crystal & symmetry & case & experiment & functional & result \\
\hline
HgAsP & #160 & - & - & r2SCAN & formation energy 0.0 eV per atom \\
Zr$_{3}$CoNi$_{2}$Al$_{3}$ & #189 & (10$\bar{1}$0) surface plane, 5.9 Å thin film & - & HSE12 & density of states within about 0.2 eV of the Fermi level 0.484 states/eV per atom \\
lithium iodide & #225 & (110) surface plane, 6.3 Å thin film & LiI (Fm-3m): ionisation energy 7.3 eV (photoemission threshold) & sX-LDA & ionization energy 6.2 eV \\
Pd5Au2Cu & I4/mmm & - & - & r2SCAN & formation energy -0.1 eV per atom \\